trigonal InGaAs<sub>2</sub> (P3m1, No. 156), (11-20) surface plane, 4.2 Å thick film / PET-OMat-S (machine-learned potential) / γ<sub>surf</sub>: 0.35 J/m2
trigonal Zn<sub>2</sub>SeTe (P3m1, No. 156), (11-20) surface plane, 6.3 Å thick film / PBE / γ<sub>surf</sub>: 0.21 J/m2
tetragonal Ca<sub>4</sub>AsSbO (I4mm, No. 107), (100) surface plane, 4.6 Å thick film / SevenNet-0+D3(BJ) (machine-learned potential) / γ<sub>surf</sub>: 0.88 J/m2
L12 LiAl<sub>3</sub>, (111) surface plane, 11.6 Å thick film / PBE / γ<sub>surf</sub>: 0.79 J/m2
Cr<sub>2</sub>GaC MAX phase, (10-10) surface plane, 9.8 Å thick film / r2SCAN (remark: doubtful: it includes the strain energy of another functional's geometry) / γ<sub>surf</sub>: 2.14 J/m2
FeB-type HfSi, (100) surface plane, 10.2 Å thick film / r2SCAN+rVV10 (remark: doubtful: it includes the strain energy of another functional's geometry) / γ<sub>surf</sub>: 2.85 J/m2
tetragonal ZrTiO<sub>4</sub> (I-4m2, No. 119), (100) surface plane, 5.9 Å thick film / rigid-ion Morse (force field) / γ<sub>surf</sub>: 1.74 J/m2
orthorhombic YCoC<sub>2</sub> (Amm2, No. 38), (010) surface plane, 4.5 Å thick film / r2SCAN (remark: doubtful: it includes the strain energy of another functional's geometry) / γ<sub>surf</sub>: 2.39 J/m2
monoclinic LiMg<sub>2</sub>Sn (Cm, No. 8), (010) surface plane, 8.3 Å thick film / LDA / γ<sub>surf</sub>: 0.59 J/m2
rocksalt PbSe, (001) surface plane, 9.4 Å thick film / r2SCAN / γ<sub>surf</sub>: 0.28 J/m2
TaNb2C3 (I4/mmm), (001) surface, 6.7 Å film / PET-OMat-S (machine-learned potential) / γ<sub>surf</sub>: 1.24 J/m2
rhombohedral In<sub>2</sub>PSb (R3m, No. 160), (11-20) surface plane, 6.6 Å thick film / PW91 / γ<sub>surf</sub>: 0.45 J/m2